1. rhombohedral Ir$_{3}$CuAl$_{3}$ (space group R3m), -3.6% biaxial strain parallel to (10-10): r2SCAN computed bandgap energy 0.0 eV
2. rhombohedral LiAg$_{2}$PCl$_{6}$ (space group R3), -1% biaxial strain parallel to (0001): r2SCAN+D3(BJ) computed minimum vertical band gap 3.341 eV
3. monoclinic CuAgGa$_{2}$S$_{3}$Te (space group Cm): MS2 CBM effective mass 0.12 m₀
4. monoclinic TaMoReSe$_{6}$ (space group Cm): LDA computed bandgap energy 0.5 eV
5. hexagonal Hf$_{3}$Pd$_{2}$Al$_{3}$ (space group P-62m), -1% uniaxial strain parallel to [1-100]: HSE12s computed bandgap energy 0.0 eV
6. MgHfO3 (space group P4mm): PBE0 computed minimum vertical band gap 4.649 eV
7. orthorhombic Rb$_{2}$Li$_{2}$ZrTe$_{4}$ (space group C222): r2SCAN Voigt–Reuss–Hill shear modulus 7.83 GPa, Hill-averaged Young's modulus 19.78 GPa, ν$_{VRH}$ 0.263, polycrystalline longitudinal elastic wave velocity v$_{l}$ 2.474 km/s, polycrystalline shear wave velocity 1.403 km/s
8. monoclinic Cd$_{2}$Hg$_{2}$Zn$_{4}$SeS$_{7}$ (space group Pm), [010], [001] shear strain component = +3%: PBEsol CBM effective mass 0.09 m₀